Simulation summary

BaCaNi3Ge2 (barium calcium nickel germanide) (Pmma, no. 51), (001) face, different cut, spin-unpolarized; r²SCAN; surface energy 0.84 J m-2
Sr2CuVO6 (strontium copper vanadium oxide) (Fm-3m, no. 225), (210) face; r²SCAN (remark: may be polar); surface energy 1.08 J m-2
tetragonal CsAuI3 perovskite, (103) face; r²SCAN+rVV10; surface energy 0.27 J m-2
CHP (R3m, no. 160), (0001) face; r²SCAN+rVV10 (remark: may be polar); surface energy 0.50 J m-2
MgTiN2 (magnesium titanium nitride) (Pmc21, no. 26), (001) face; r²SCAN; surface energy 1.02 J m-2
SrSnS2 (strontium tin sulfide) (R-3m, no. 166), (10-14) face; r²SCAN; surface energy 0.24 J m-2
YWSbO6 (P2/c, no. 13), (11-2) face; r²SCAN; surface energy 0.67 J m-2
LiAc2AgO4 (lithium actinium silver oxide) (P4/mmm, no. 123), (210) face; r²SCAN; surface energy 0.79 J m-2
PbLa7GaAl7O24 (R3, no. 146), (01-12) face; r²SCAN (remark: may be polar); surface energy 1.61 J m-2
AgAsO3 (Fd-3m, no. 227), (210) face; r²SCAN (remark: perhaps lowered by a distortion); surface energy 0.80 J m-2
TaNb3N4 (tantalum niobium nitride) (P-6, no. 174), (11-20) face; r²SCAN; surface energy 2.84 J m-2
lutetium pyrosilicate (Lu2Si2O7) (P41212, no. 92), (101) face; r²SCAN; surface energy 1.40 J m-2
Ba3Ti3O6(BO3)2 (P-62m), (10-10) surface; r²SCAN; surface energy 1.00 J m-2
LaB2C (R-3m, no. 166), (01-12) face; GGA-PBEsol; surface energy 1.31 J m-2
Nb2Fe2CoSi (niobium iron cobalt silicide) (Cmcm, no. 63), (131) face; r²SCAN; surface energy 2.68 J m-2
Hf2ZrTa2Fe2Os5Ir3Al5 (C2), (011) surface, no spin; r²SCAN (remark: may be polar); surface energy 3.06 J m-2
NaAlSe2 (sodium aluminum selenide) (Pna21, no. 33), (110) face; r²SCAN; surface energy 0.46 J m-2
CaPd2Ga2 intermetallic (I4/mmm, no. 139), (104) face; r²SCAN; surface energy 1.03 J m-2
CsAlTaSi2N5 (P3, no. 143), (0001) face; r²SCAN+rVV10 (remark: perhaps lowered by a distortion); surface energy 0.13 J m-2
La3Mg3Ni2Zn intermetallic (P-62m, no. 189), (11-20) face, spin-restricted; r²SCAN; surface energy 0.91 J m-2
Li10BaLa4Al4SiO20 (I-42m, no. 121), (001) face; r²SCAN (remark: may be polar); surface energy 1.92 J m-2
double perovskite Cs2TlAgCl6, (100) face; r²SCAN+rVV10; surface energy 0.32 J m-2
MgPd5Te (magnesium palladium telluride) (P4/mmm, no. 123), (113) face; GGA-PBEsol; surface energy 1.33 J m-2
Sr2La4Al6O16(O2) (Pm, no. 6), (111) face; r²SCAN (remark: perhaps lowered by a distortion); surface energy 1.47 J m-2
GeSi2O6 (C2/c, no. 15), (110) face; r²SCAN; surface energy 0.67 J m-2
Co3Ni (P63/mmc), (0001) surface; r²SCAN; surface energy 2.35 J m-2
ZrMnFe intermetallic (Imma, no. 74), (110) face; r²SCAN; surface energy 2.22 J m-2
Bi2Ge2O7 (Fd-3m, no. 227), (100) face; r²SCAN; surface energy 0.83 J m-2
orthorhombic perovskite sodium tantalate (Pnma, no. 62), (100) face; r²SCAN; surface energy 1.32 J m-2
TiGe2O6 (Pnnm, no. 58), (100) face; r²SCAN; surface energy 1.03 J m-2
Li3Zn4NbS8 (P-4), (001) surface; r²SCAN; surface energy 0.49 J m-2
NaBi15O8F32 (P1, no. 1), (001) face; r²SCAN+rVV10 (remark: may be polar); surface energy 0.47 J m-2